Calculated properties

When a (010) slab in vacuum with 7 cation layers cleaved from bulk θ-Al2O3 (space group C2/m) (Miller indices referred to a 11.8 × 2.9 × 5.6 Å cell, clean surface) is calculated with PBEsol on r2SCAN+rVV10 geometries (remark: not checked against measurements; it may have no barrier to the lower form; only metastable), the E_surf (mean of both faces) is 2.05 J/m2, the energy relative to the bulk α (corundum, R-3c) phase is 680.5 meV per cation and the abs(E_vac(top face) − E_vac(bottom face)) is 0.00 eV.
When the 1/2⟨110⟩{001} edge dislocation in cubic GaSb (#216) (Burgers vector 1/2⟨110⟩, line along ⟨110⟩, glide plane (001), core structure: 5/7 ring, dipole array with cores 22 Å apart) is calculated with r²SCAN (remark: not checked against measurements; the crystal between the cell's cores is strongly sheared), the lower bound of the signed atomic volume change (Voronoi, vs. bulk) at the gallium core is -10.8 % and the max[(V_Voronoi − V_bulk)/V_bulk] over atoms at the Ga core is 21.2 %.
When an O atom (neighbours Ga at 1.86 Å (which has 4 O), Ga at 1.89 Å (3 O), Ga at 1.91 Å (5 O); 3.21 Å from the defect) at an O vacancy (charge +1; the missing O was bonded to 3 Ga; nearest metals Ga at 1.6 Å, Ga at 1.7 Å, Ga at 2.6 Å, Ga at 3.3 Å and Ga at 3.4 Å) in a-Ga-Zn-O (cation ratio Ga:Zn = 5:1) is calculated with LAK on r2SCAN geometries (remark: a learned potential made the glass; the structure isn't a minimum in HSE06; this form is never the stable one in HSE06), the s-orbital spin population in the atom's PAW sphere is 0.002 electrons and the α minus β p-electron population in the atom's PAW sphere is 0.046 electrons.
We ran r2SCAN+rVV10 on tetragonal (P4mm) KNbO3(001) sandwiched between RuO2-terminated SrRuO3(001) electrodes under short-circuit conditions (KO-terminated film of 17 cation planes, cubic perovskite SrRuO3 electrodes coherently strained to the film, sharp interfaces, monodomain) (remark: this method missed its lab check; sensitive to spin; includes any change in the interface's bonding) and found that its change in electron Schottky barrier height on polarization reversal (P away from minus toward the electrode) is 0.86 eV, its n-type SBH difference between polarization states (away from minus toward the electrode, scaled to large film thickness) is 1.29 eV and its effective screening length of the electrodes is 0.151 Å.
We ran r2SCAN+rVV10 + harmonic transition-state theory on rescaled rev-vdW-DF2 geometries and vibrations on inward diffusion of B at the Ru/Si-terminated CsCl-type RuSi(110) surface (B coverage 1.4 atoms/nm², from the most stable surface site to the most stable subsurface site up to 2.15 Å deep) (remark: not checked against measurements) and found that its decimal logarithm of the rate constant k in reciprocal seconds at 200 °C is 11.0, its decimal logarithm of the rate constant k in reciprocal seconds at 300 °C is 11.4 and its decimal logarithm of the rate constant k in reciprocal seconds at 400 °C is 11.6.
When the reaction [C2H3O2]* + MoOCl4 → Cl* + [C2H3O2]MoOCl3 at a full inhibitor layer of acetic acid (bound by AcOH + OH* → C2H3O2* + H2O; 3.4 per nm²) on amorphous SiO2 with 4.1 OH per nm² (1.45 nm² cell) is calculated with r2SCAN+rVV10 (remark: an unconfirmed saddle; one patch of a glass that a learned potential made; the slab has a lower form), the reacting Mo···O separation at the transition state is 2.30 Å, the reacting Cl···Si separation at the transition state is 2.25 Å, the reacting Mo···Cl separation at the transition state is 2.64 Å and the reacting O···Si separation at the transition state is 2.09 Å.
When a freestanding 0.71 nm (110) film of tetragonal CuAl2 (#140) ([1-1-1] transport at 300 K, 7 atomic layers, two Al-terminated surfaces with an as-cut outer Al–Cu interlayer distance of 0.77 Å) is calculated with RPBE on rescaled r2SCAN geometries (remark: not checked against measurements), the Sharvin conductance per unit width with EF shifted by -0.2 eV is 10.5 G₀/nm, the Sharvin conductance per unit width with EF shifted by -0.1 eV is 10.2 G₀/nm, the Sharvin conductance per unit width with EF shifted by +0.1 eV is 9.71 G₀/nm and the Sharvin conductance per unit width with EF shifted by +0.2 eV is 9.35 G₀/nm.
When the reaction Hf(NMe2)4 → Hf(NMe2)3* + NMe2* (Hf(NMe2)4 = tetrakis(dimethylamido)hafnium) at a full inhibitor layer of (dimethylamino)trimethylsilane (bound by SiMe3(NMe2) → SiC5H14N* + ½ H2; 2.0 per nm²) on bare W(110) (1.48 nm² cell, gas at 10 Pa) is calculated with transition-state theory on rev-vdW-DF2//r2SCAN+rVV10 (remark: not checked against measurements; an unconfirmed saddle; other bonds change too; the inhibitors move aside, over an unknown barrier; with estimated vibrations), the common logarithm of the forward reaction rate coefficient (per second, from the adsorbed state) at 250 °C is -8.7.
We ran r²SCAN on the germanium-hydrogen pair (Ge(Si)–H(i)) in 4H-SiC (#186) (4H polytype, charge +1, Cs symmetry, local vibrational mode: the highest of 2, mainly a stretch of C-H) and found that its kinetic energy distribution (KED) fraction for the H atom in the defect is 0.92, its fraction of the mode's kinetic energy on a C atom 1.11 Å from the defect's H atom is 0.08 and its polar angle θ of the displacement relative to c (defect H) is 59 deg.
When ethylenediamine-promoted hydrolytic cleavage of the Si–N bond of Si(NH2)3-NH2 (a cluster representing silicon nitride) in water (3 added explicit waters, c(etchant) = 1 mol/L, along the associative path) is calculated with PBE0-D3(BJ)/SMD//B3LYP-D4 (remark: this method missed its lab check), the ΔG of the product complex vs. separated reactants (25 °C) is -36.6 kJ/mol.
When MoCl5 adsorbed on a full inhibitor layer of hexanethiol (bound by HexSH → C6H13S* + ½ H2; 5.6 per nm²) on bare TiN(100) (1.78 nm² cell) is calculated with optB88-vdW//r2SCAN+rVV10 (remark: not checked against measurements; the adsorbed precursor is ionized, so this holds only at about one per cell), the adsorption energy for molecular (undissociated) adsorption, negative if favourable is -0.88 eV.
When wurtzite GaN with Si on 18.8% of the cation sites and compensating vacancies on 6.25% of the cation sites (stress-free, one quasi-random Ga36Si9N48 cell, uniform polarization reversal through the layered hexagonal structure) is calculated with HSE06 on r2SCAN+rVV10 geometries, the calculated bandgap (at the transition state) is 2.92 eV.
We ran ωB97M-V/SMD//B3LYP-D4 on acid hydrolysis of the Si–O bond in the SiO2 cluster model Si(OSiH3)3-OSiH3 by aqueous H3O⁺ (3 added explicit waters, c(etchant) = 1 mol/L, along the associative path) (remark: this method missed its lab check; the change with temperature is unreliable; the vibrations don't confirm a saddle; probably too high, as the hydronium must stay beside the bond) and found that its ΔG‡ at 80 °C (maximum rise in G from the reactants or any prior minimum) is 111.6 kJ/mol, its log10 of the pseudo-first-order Eyring rate constant per bond in s⁻¹ at 80 °C and 1 mol/L etchant is -3.6, its ΔG‡ at 160 °C (maximum rise in G from the reactants or any prior minimum) is 129.6 kJ/mol and its log10 of the pseudo-first-order Eyring rate constant per bond in s⁻¹ at 160 °C and 1 mol/L etchant is -2.7.
We ran PBE0-D3(BJ)/SMD//B3LYP-D4 on the aqueous cleavage of the Si-Si bond of SiH2-Si on an edge of a ten-atom cage cut from silicon and capped with H, as on a (100) face (a cluster model of silicon) by OH⁻ (3 further explicit waters, etchant at 1 mol/L, an alternative to the lowest path found, direct path with no adduct) (remark: this method missed its lab check) and found that its ΔG‡ at 25 °C (maximum rise in G from the reactants or any prior minimum) is 66.4 kJ/mol.
When gaseous Co(O)H (name: hydridooxocobalt) is calculated with ωB97M-V without VV10//ωB97X-D3(BJ), the permanent electric dipole moment is 0.82 D.
When the reaction Ru(tmm)(CO)3 → Ru(tmm)(CO)2* + CO (Ru(tmm)(CO)3 = tricarbonyl(trimethylenemethane)ruthenium) at a full inhibitor layer of HCOOH (bound by HCOOH + NH2* → CHO2* + NH3; 4.3 per nm²) on amorphous Si3N4 surface with 4.3 NH2 nm⁻² and 4.3 NH nm⁻² (supercell area 1.16 nm², p_gas = 10 Pa) is calculated with transition-state theory on r2SCAN+rVV10 (remark: not checked against measurements; its edge-sharing tetrahedra may be unusually reactive; one patch of a glass that a learned potential made; the slab has a lower form; with estimated vibrations), the activation energy from the local Arrhenius slope for gaseous product desorption at 250 °C is 0.22 eV, the log₁₀ of the Arrhenius prefactor for desorption of the gaseous reaction product, in s⁻¹, at 250 °C is 14.2 and the base-10 logarithm of the product desorption rate constant in s⁻¹ at 250 °C is 12.1.
We ran r²SCAN on an O atom (bonded to 1 In, 1 Ga and 1 Zn; 2.81 Å from the defect) at interstitial H (charge -1; as H on metal; nearest metals In at 1.9 Å, In at 1.9 Å, Zn at 2.7 Å, In at 3.2 Å and In at 3.3 Å) in a-InGaZnO (In:Ga:Zn = 3:2:1) (remark: not checked against measurements; a learned potential made the glass; usually not the lowest form at this charge; without the cell's charged background, about 0.2 eV higher per unit of positive charge; with the core hole its sign may differ) and found that its O 1s BE shift (initial state only) vs. mean O BE of the defect-free film is -0.37 eV and its defect-induced initial-state shift in the O 1s binding energy of the same atom is -0.13 eV.
We ran r2SCAN on HSE06 geometries on chromium substituting for indium in bixbyite In2O3 (charge +1, spin 1, on the In site with 6 O at a mean 2.19 Å, about C2 symmetry, nucleus: Cr with 6 O at 1.90 to 2.12 Å, part of the defect and with the most spin) (remark: not checked against measurements) and found that its ⁵³Cr quadrupole coupling constant is 22.2 MHz.
We ran rev-vdW-DF2 on solid Mo(C5H4tBu)2Cl2 (molecular crystal, space group P21) (remark: this method missed its lab check on differences between like compounds; melting and decomposition are ignored; this method overstates metal-organics' vapor pressures, on average over tenfold; this functional's sublimation energies depend on the pseudopotentials) and found that its common logarithm of the equilibrium vapor pressure in Pa at 25 °C is -10.3, its common logarithm of the equilibrium vapor pressure in Pa at 225 °C is 0.6, its common logarithm of the equilibrium vapor pressure in Pa at 275 °C is 2.0, its common logarithm of the equilibrium vapor pressure in Pa at 325 °C is 3.3 and its sublimation point at 1 Torr is 551 K.
We ran r²SCAN on the silicon-hydrogen pair (Si(Hf)–H(i)) in monoclinic HfZrO4 (#7) (polar orthorhombic phase, alternating Hf/Zr (001) layers, charge state -1) and found that its mean Bader charge per atom for 2 O atoms lying 2.0 Å from the defect center is -1.51 e, its q_Bader(O) for one atom 2.1 Å from the defect center is -1.51 e, its q_Bader(O) for one atom 2.4 Å from the defect center is -1.28 e, its mean Bader charge per atom for 2 O atoms lying 2.5 Å from the defect center is -1.29 e, its q_Bader(O) for one atom 2.6 Å from the defect center is -1.27 e and its q_Bader(O) for one atom 3.4 Å from the defect center is -1.32 e.
We ran scalar-relativistic CCSD(T) on an isolated pair of neutral Cu and As atoms (lowest electronic state found, relative to the separate atoms) (remark: not checked against measurements) and found that its interatomic potential at 0.25 Å is 9802.6 eV, its interatomic potential at 0.7 Å is 482.1 eV, its interatomic potential at 0.8 Å is 286.6 eV, its interatomic potential at 0.9 Å is 166.8 eV, its interatomic potential at 1 Å is 98.15 eV and its interatomic potential at 1.1 Å is 59.24 eV.
When Si–N bond scission by NH4⁺/HF2⁻ in water for the Si(NHSiH3)2(OH)-NHSiH3 cluster model of silicon nitride (with 3 extra water molecules treated explicitly, 1 mol L⁻¹ preassembled etchant, via an associative pathway) is calculated with ωB97M-V/C-PCM//B3LYP-D4 (remark: this method missed its lab check), the relative Gibbs energy of the pre-reactive complex (25 °C, separated reactants as zero) is 40.6 kJ/mol, the Gibbs free energy change at 25 °C from the separated reactants to transition state 1 (Si-F bond-forming step) is 65.2 kJ/mol, the Gibbs energy of the addition intermediate at 25 °C measured from the isolated reactants is 9.6 kJ/mol, the ΔG‡(TS2) with respect to the separated reactants for Si–N bond scission at 25 °C is 9.8 kJ/mol and the ΔG of the product complex vs. separated reactants (25 °C) is -33.2 kJ/mol.
We ran r²SCAN on a Ga atom (bonded to 5 O; to 4 O without the defect; 3.70 Å from the defect) at an O vacancy holding one H (charge +1; as H on metal; the missing O was bonded to 3 Ga; nearest metals Ga at 1.8 Å, Ga at 2.0 Å, Ga at 2.3 Å, Ga at 3.3 Å and Zn at 3.4 Å) in a-Ga-Zn-O (cation ratio Ga:Zn = 2:1) (remark: such values missed their lab check; a learned potential made the glass) and found that its C_Q (e²qQ/h) of ⁷¹Ga is -15.9 MHz and its ηQ is 0.58.
When the Si-Si cleavage reaction between F⁻(aq) and the Si(OH)2F-SiH3 cluster model of silicon (3 added explicit waters, c(etchant) = 1 mol/L, along the associative path) is calculated with PBE0-D3(BJ)/SMD//B3LYP-D4 (remark: this method missed its lab check; the change with temperature is unreliable), the log10 of the pseudo-first-order Eyring rate constant per bond in s⁻¹ at 80 °C and 1 mol/L etchant is 3.2.
When an O atom (bonded to 2 Ga and 2 Zn; 2.80 Å from the defect) at an O vacancy (charge +2; the missing O was bonded to 2 Ga and 1 Zn; nearest metals Ga at 2.3 Å, Zn at 2.4 Å, Ga at 2.4 Å, Ga at 3.1 Å and In at 3.5 Å) in amorphous InGaZnO4 is calculated with LAK on r2SCAN geometries (remark: such values missed their lab check; a learned potential made the glass), the ¹⁷O quadrupolar coupling constant C_Q is 3.94 MHz.
When the cubic Rh(335) surface (#225) (miscut from (111), without reconstruction) is calculated with r2SCAN+rVV10 on rescaled PBEsol geometries (remark: not checked against measurements), the E_surf is 2.91 J/m2.
We ran r2SCAN+rVV10 on a freestanding (101)-oriented ZrO2 thin film 8 cation layers thick, cut from the ferroelectric orthorhombic Pca2_1 phase (polarized along c, with F⁻ adsorbates on the positive surface and fluorine substituted for oxygen on the negative, each at a coverage of 2 per 37 Å²) (remark: not checked against measurements; includes the effect of the field from its faces' net charge) and found that its excess normal force per unit width per face along the 5.06 Å cell edge (positive in tension) is 1.36 N/m, its surface excess stress per side of the slab, at right angles to the 5.06 Å cell axis (negative if compressive) is 3.52 N/m and its magnitude of the excess shear stress per face along the 5.06 Å cell edge is 1.53 N/m.
When a Ga atom (bonded to 6 O; 3.80 Å from the defect) at an O vacancy holding one H (charge +1; as H on metal; the missing O was bonded to 1 In, 2 Ga and 1 Zn; nearest metals Ga at 1.8 Å, In at 2.0 Å, Ga at 2.5 Å, Zn at 2.6 Å and Ga at 3.7 Å) in a-InGaZnO (In:Ga:Zn = 1:2:1) is calculated with HSE06 on r2SCAN geometries (remark: such values missed their lab check; a learned potential made the glass), the C_Q (e²qQ/h) of ⁷¹Ga is 17.5 MHz.
We ran HSE06+rVV10 on r2SCAN+rVV10 geometries on one Ir atom on free-standing graphene with a divacancy (remark: not checked against measurements; leaving the opening costs more) and found that its penetration barrier through the sheet from the landing site is 0.70 eV.
We ran r2SCAN+rVV10 on (dimethylamino)silane on clean Cu(100) (associative (non-dissociative) adsorption at 0.99 nm⁻²) (remark: this method missed its lab check) and found that its binding energy to the surface (negative if bound) is -1.50 eV.
When the gas-phase ligand exchange MoF6 + Al(N(CH3)2)3 → Mo(N(CH3)2)F5 + Al(N(CH3)2)2F is calculated with ωB97M-V//ωB97X-D3(BJ) (remark: not checked against measurements), the 298 K enthalpy of the transition structure for elementary step 2 of 2 on the singlet PES relative to infinitely separated reactants is -118.5 kJ/mol.
We ran a collision-limit estimate on PBE0-D3(BJ) on the gas-phase reaction Ga(NH2) → Ga + NH2 (remark: not checked against measurements) and found that its log10 of the upper limit to the high-pressure-limit rate constant (s⁻¹) at 200 °C is -22.7, its log10 of the upper limit to the high-pressure-limit rate constant (s⁻¹) at 300 °C is -16.0 and its log10 of the upper limit to the high-pressure-limit rate constant (s⁻¹) at 400 °C is -11.3.